crystal  space group  functional  remark  GeS–GeTe mixing energy (Fm-3m endmembers as reference) [meV atom⁻¹]
Ge4TeS3  Pm-3m  MS2  doubtful: the cell and its end members may not have kept one structure  83.01
Ge2TeS  P4/mmm  GGA-PBEsol  doubtful: the cell and its end members may not have kept one structure  108.1